Relaxed structures from a DFT study of the reaction N-H* + Ge(NMe2)4 → N-Ge(NMe2)3* + HNMe2 (first ligand exchange) on β-Si3N4(0001) with 6.0 NH2 and 6.0 NH per nm²

They can include metastable forms, forms that only their symmetry keeps from distorting, and reference structures, such as a clean host or a free molecule. Many lattices were held, and may come from another functional. Learned potentials proposed many of the starting structures, and made any amorphous part.

A slab (6 C, 1 Ge, 62 H, 72 N and 45 Si atoms), relaxed in r2SCAN+rVV10 with the first 60 atoms held:
186
Lattice="13.1581 0 0 -6.5791 11.3953 0 0 0 30" pbc="T T F"
H 10.907 0.976 6
H 6.859 1.361 6
H 1.971 1.461 6
H 4.328 4.775 6
H 0.28 5.159 6
H 8.55 5.26 6
H -2.251 8.573 6
H 6.859 8.958 6
H 1.971 9.058 6
H 4.546 1.866 6.36
H -0.657 2.727 6.36
H 9.269 3.005 6.359
H -2.033 5.664 6.36
H 5.922 6.525 6.36
H 2.689 6.803 6.359
H 4.546 9.463 6.36
H -0.657 10.323 6.36
H -3.89 10.602 6.359
N 8.772 0 7.197
Si 10.487 0.212 7.197
Si 7.731 1.379 7.197
Si 1.52 2.207 7.197
N -0.203 2.392 7.197
N 4.609 2.426 7.197
N 8.752 2.779 7.197
N 2.193 3.798 7.197
Si 3.908 4.011 7.197
Si 1.152 5.177 7.197
Si 8.099 6.006 7.197
N -1.97 6.225 7.197
N 6.376 6.191 7.197
N 2.173 6.577 7.197
N -4.386 7.597 7.197
Si -2.672 7.809 7.197
Si 7.731 8.975 7.197
Si 1.52 9.804 7.197
N -0.203 9.989 7.197
N 4.609 10.023 7.197
N -4.406 10.375 7.197
N 4.386 0 8.649
N 10.985 1.02 8.649
N 1.97 1.372 8.649
N 6.783 1.406 8.649
Si 5.059 1.591 8.649
Si -1.152 2.42 8.649
Si 9.251 3.586 8.649
N -2.193 3.799 8.649
N 4.406 4.818 8.649
N 0.203 5.205 8.649
N 8.549 5.171 8.649
Si -1.52 5.389 8.649
Si 5.427 6.218 8.649
Si 2.672 7.384 8.649
N 4.386 7.597 8.649
N -2.173 8.617 8.649
N 1.97 8.969 8.649
N 6.782 9.003 8.649
Si 5.059 9.188 8.649
Si -1.152 10.017 8.649
Si -3.908 11.183 8.649
Si 10.492 0.2 10.102
Si 7.739 1.391 10.102
Si 1.505 2.209 10.099
N -0.218 2.393 10.09
N 4.615 2.413 10.089
N 8.762 2.791 10.094
N 2.192 3.801 10.131
Si 3.913 3.998 10.098
Si 1.159 5.194 10.102
Si 8.084 6.005 10.102
N -1.963 6.212 10.091
N 6.359 6.19 10.094
N 2.178 6.599 10.1
N -4.387 7.596 10.13
Si -2.665 7.797 10.1
Si 7.737 8.987 10.101
Si 1.507 9.801 10.115
N -0.217 9.985 10.094
N 4.613 10.007 10.094
N -4.4 10.388 10.092
N 2.193 11.393 10.138
Si 5.073 1.58 11.544
Si -1.163 2.409 11.548
Si -3.911 11.199 11.55
N 10.995 1 11.555
N 1.949 1.375 11.552
N 6.796 1.432 11.555
Si 9.25 3.601 11.555
N -2.191 3.799 11.637
N 4.411 4.798 11.553
N 0.216 5.23 11.555
N 8.526 5.17 11.556
Si -1.505 5.386 11.551
Si 5.414 6.204 11.554
Si 2.661 7.407 11.566
N 4.382 7.592 11.65
N -2.165 8.596 11.554
N 1.94 8.979 11.591
N 6.791 9.019 11.553
Si 5.07 9.179 11.554
Si -1.162 10.002 11.554
N -2.193 11.391 11.633
N -0.153 2.446 12.922
N 4.522 2.432 12.913
N 8.773 2.723 12.941
N -2.027 6.244 12.93
N 6.419 6.222 12.936
N -0.164 10.041 12.94
N 4.537 10.034 12.929
N -4.397 10.321 12.931
Si 10.486 0.229 13.025
Si 7.722 1.377 13.022
Si 1.535 2.213 13.012
Si 3.892 4.013 13.006
Si 1.136 5.162 13.021
Si 8.113 6.006 13.018
N 2.181 6.522 12.957
Si -2.688 7.816 13.011
Si 7.727 8.964 13.012
Si 1.528 9.833 13.065
N 8.774 0.02 13.208
N 2.189 3.804 13.184
N 8.766 7.596 13.174
H 4.082 1.799 13.583
H 9.531 2.668 13.624
H -0.488 3.136 13.597
H -2.443 5.61 13.613
H 2.972 6.415 13.597
H 6.086 6.91 13.613
H 4.156 9.404 13.632
H -3.637 10.27 13.611
H -0.522 10.732 13.601
N 11.014 1.09 14.418
H 11.994 1.347 14.375
N 2.088 1.374 14.417
N 6.653 1.353 14.375
H 5.938 2.071 14.373
N 4.37 4.889 14.409
N 0.115 5.081 14.41
N 8.671 5.176 14.425
H 1.797 7.98 14.362
N -2.241 8.71 14.416
N 6.733 8.912 14.421
H 1.782 0.417 14.534
H 5.355 5.096 14.513
H -1.253 8.884 14.546
N 1.985 8.978 14.501
H 8.378 4.217 14.557
H -0.545 5.834 14.551
H 6.07 9.664 14.559
H 10.837 0.537 15.256
H 7.052 1.236 15.293
H 2.005 1.898 15.279
H 3.963 4.565 15.277
H 0.589 4.842 15.27
H 8.613 5.707 15.284
H -2.659 8.372 15.273
H 7.232 8.699 15.275
H 4.438 7.274 15.375
H -0.403 10.363 15.735
H 8.688 0.73 15.794
H 2.299 6.081 15.953
Ge 2.212 9.232 16.303
C 4.442 7.615 16.42
H 4.985 8.562 16.456
C 9.086 0.548 16.792
C -0.461 10.136 16.8
N 3.272 10.7 16.781
H 9.748 1.39 17.028
C 2.374 6.519 16.962
H 5.008 6.876 17.006
N 3.107 7.774 16.982
H -1.445 9.685 16.995
N 0.603 9.243 17.205
H 1.36 6.663 17.343
H -0.437 11.098 17.344
H 8.268 0.548 17.531
H 2.883 5.786 17.604
C 3.954 10.557 18.069
H 4.438 9.585 18.158
H 4.719 11.34 18.155
C 0.657 9.085 18.648
H 1.513 8.47 18.935
H 3.27 10.668 18.926
H -0.258 8.592 19.008
H 0.734 10.051 19.177
